Simulation summary

the Mg-Pd-In compound Mg5PdIn (P4/mmm) was studied in PET-MAD-S 1.6 (machine-learned potential), where its compression modulus equals 50 GPa.